RPBE on r2SCAN geometries run on ruthenium (P63/mmc, no. 194), Cr solute atom at an Ru lattice site near the I1 SF on (0001) (remark: not checked against measurements; this method finds another magnetic state) finished: segregation energy at the site closest to the fault plane (negative = bound) = 0.054 eV
HSE06 on r2SCAN geometries (VASP) run on silicon carbide (P63mc, no. 186), arsenic substituting for carbon at a double Shockley-type stacking fault on (0001), (6,2) in Zhdanov notation,, 4H polytype, Zhdanov numbers counted towards the Si face, charge +1 (remark: not checked against measurements; uncertain by about 0.01 eV from the potential step across the fault) finished: energy change on moving the guest from a bulk cubic site on its lower-energy side of the polar fault to the site nearest the fault plane (negative if bound) = 0.181 eV, energy change on moving the guest from a bulk cubic site on its lower-energy side of the polar fault to the lowest-energy site near the fault (negative if bound) = 0.004 eV